First-principles data

Within r2SCAN+rVV10, CdCl$_6$Pu in #12 is found to have a magnetisation of 0.21 T.

Within r²SCAN, AlCrRuV in #216 is found to have a magnetisation of 0.43 T and a spin polarisation at Fermi level of -99 %.

CoFeHf in #74 was studied in r²SCAN, where its magnetisation equals 0.80 T and its spin polarisation at Fermi level equals -32 %.

Within r2SCAN+U, K2Ni(SeO4)2·6H2O in P21/c is found to have a magnetisation of 0.069 T.

Rb3PbPu3Se8 in R-3m was studied in r2SCAN+rVV10, where its magnetisation equals 0.31 T and its spin polarisation at Fermi level equals 100 %.

Within r2SCAN+rVV10, potassium hexabromoniobate(IV) in #14 is found to have a magnetisation of 0.041 T.

Within r2SCAN+rVV10, CeNaPb$_2$Te$_4$ in #10 is found to have a magnetisation of 0.043 T.

Within r2SCAN+rVV10, K3La2CeS6 in C2/m is found to have a magnetisation of 0.034 T.

La$_5$Sc in #65 was studied in r²SCAN, where its magnetisation equals 0.057 T and its spin polarisation at Fermi level equals 12 %.

Within r²SCAN, Fe$_2$SeTe$_3$ in #6 is found to have a magnetisation of 0.001 T and a spin polarisation at Fermi level of -1 %.

Within r2SCAN+U, Ac$_3$Fe$_2$O$_9$Zn in #164 is found to have a magnetisation of 0.56 T and a spin polarisation at Fermi level of 100 %.

Cl$_8$Co$_2$CrTl in #148 was studied in r2SCAN+U+rVV10, where its magnetisation equals 0.12 T.